With r2SCAN meta-GGA, we obtain for Be3 Li4 O5 (space group Imm2) a net magnetization of 0.00 Bohr magnetons per atom.